Simulation summary

compound	functional	calculated E_g(bottom layer) [eV]	calculated E_g(top layer) [eV]
monolayer MoSi2N4 stacked on monolayer W0.25Mo0.75S2	HSE06 with r²SCAN's spin-orbit shift	2.06	2.40